DFT results

With DD-PBE0, we obtain for oxygen interstitial (O_i) in amorphous In-Zn oxide with In:Zn = 5:1 (at a site where it rests at charge 0 as a peroxide ion, with O bonded to In at 2.19 Å, In at 2.20 Å, In at 2.64 Å, and O bonded to In at 2.13 Å, In at 2.29 Å, Fermi level at the conduction band minimum, against ½O2) (remark: a learned potential made the glass; not checked against measurements, and a related check on crystals missed; one site in one model) an E^f (q = -2) of -0.26 eV.